{"compound": "MgLu2Ag", "space_group": "Fm-3m", "method": "HSE06", "compression modulus [GPa]": 57}
{"compound": "triclinic MgCdSeS", "space_group": "P1", "method": "r2SCAN+rVV10", "V/N [Å^3/atom]": 24.6}
{"compound": "rhombohedral Y3Lu3WO12", "space_group": "R3", "method": "BEEF-vdW", "V/N [Å^3/atom]": 13.6}
{"compound": "orthorhombic TiCr3", "space_group": "Immm", "method": "r2SCAN", "crystal density [g cm⁻³]": 6.816, "mean distance to the closest neighbouring atom [Å]": 2.472, "unit cell dimension a [Å]": 2.914, "unit-cell parameter b [Å]": 4.102, "lattice constant c [Å]": 8.309, "mean bond length between the Ti site and its 8 nearest neighbours [Å]": 2.567}
{"compound": "PbF2", "space_group": "Fm-3m", "measured": "shear modulus = 22.7 GPa (β), Young's modulus = 60.6 GPa (β), C11 = 88.8 GPa (cubic, single crystal, 300 K), C12 = 47.2 GPa (fluorite, single crystal), C44 = 24.54 GPa (fluorite, single crystal)", "method": "PET-OMAD-S (machine-learned potential)", "polycrystalline shear modulus in the Voigt-Reuss-Hill approximation [GPa]": 19.09, "E_VRH [GPa]": 52.33, "C11 [GPa]": 95.67, "C12 [GPa]": 53.63, "C44 [GPa]": 17.90, "ω_max(Γ) of the simulation cell [1/cm]": 308.6}
{"compound": "tetragonal LaYV2O8", "space_group": "I-4m2", "method": "HSE06", "V/N [Å^3/atom]": 14.2}
{"compound": "rhombohedral CaZn2Si", "space_group": "R-3m", "method": "HSE12s", "computed band gap [eV]": 0.00}
{"compound": "rhombohedral YNaSTe", "space_group": "R3m", "system": "in the unit cell of YInSTe", "method": "r2SCAN", "mean distance to the closest neighbouring atom [Å]": 2.988, "mean bond length between the Na site and its 7 nearest neighbours [Å]": 3.444}
{"compound": "cubic KNa2As", "space_group": "Fm-3m", "method": "LDA", "remark": "without LO-TO splitting", "highest phonon wavenumber at q = 0 (without LO–TO splitting) [1/cm]": 167}
{"compound": "hexagonal Sc2S", "space_group": "P63/mmc", "system": "in the unit cell of Sc2Se", "method": "PBEsol", "ρλ along the c-axis [10⁻¹⁶ Ω m²]": 9.521}
{"compound": "In4P3As", "space_group": "P3m1", "method": "DD-RSH-CAM", "computed smallest direct gap [eV]": 1.073}
{"compound": "trigonal CsPbTlCl6", "space_group": "P312", "method": "mTASK", "computed band gap [eV]": 2.93}
{"compound": "tetragonal TiZrMo2Si2", "space_group": "I4mm", "method": "HSE06", "remark": "without LO-TO splitting", "highest phonon wavenumber at q = 0 (without LO–TO splitting) [1/cm]": 405}
{"compound": "tetragonal ordered ZnSe0.25Te0.75", "space_group": "P4/mmm", "method": "LDA", "C33 [GPa]": 111.6, "C44 [GPa]": 27.09, "ν (Hill average)": 0.296, "longitudinal wave velocity of the polycrystalline aggregate [km/s]": 4.055, "v_t (polycrystal) [km/s]": 2.182, "elastic Debye temperature θ_D [K]": 261.5}
{"compound": "Ca2MoO5", "space_group": "C2", "system": "at 6 GPa", "method": "DD-PBE0", "computed band gap [eV]": 5.50}
{"compound": "orthorhombic Ag2CdHfSe2Te2", "space_group": "Fmm2", "method": "r2SCAN+D3(BJ)", "formation energy per atom [eV atom⁻¹]": -0.53}
{"compound": "monoclinic Al2S3", "space_group": "Cm", "method": "r2SCAN+D3(BJ)", "ω_max(Γ) of the simulation cell [1/cm]": 549.7}
{"compound": "KLiO", "space_group": "F-43m", "system": "on the lattice of LiAgO", "method": "LDA", "computed smallest direct gap [eV]": 4.454}
{"compound": "orthorhombic ordered Si0.5Ge0.5", "space_group": "Imm2", "system": "-0.8% equibiaxial strain in (001)", "method": "r2SCAN", "unit cell dimension a [Å]": 3.887, "unit-cell parameter b [Å]": 6.723, "lattice constant c [Å]": 6.822, "crystal density [g cm⁻³]": 3.752, "mean distance to the closest neighbouring atom [Å]": 2.368, "shortest Ge–X distance (X in the first shell) [Å]": 2.376}
{"compound": "KAu", "space_group": "P-6m2", "method": "r2SCAN", "V/N [Å^3/atom]": 36.7}
{"compound": "Ti2PdAl8", "space_group": "P4/mmm", "method": "r2SCAN", "ab-plane electron-phonon resistivity at 300 K [micro-ohm cm]": 26.73, "phonon-limited electrical resistivity ρ_c at 300 K [micro-ohm cm]": 54.31, "electron-phonon coupling strength λ": 0.448, "electronic mean free path at T = 300 K [nm]": 5.144}
{"compound": "triclinic Zn4Hf3SnO12", "space_group": "P-1", "method": "PBEsol", "mean electronic dielectric constant ε_∞": 5.056, "directionally averaged long-wavelength refractive index": 2.249}
{"compound": "OsPSb", "space_group": "Pmn21", "system": "on the lattice of OsAsSb", "method": "HSE06", "computed smallest direct gap [eV]": 1.552}
{"compound": "monoclinic Mg2PbSnS4", "space_group": "P2/m", "method": "r2SCAN", "V/N [Å^3/atom]": 21.7}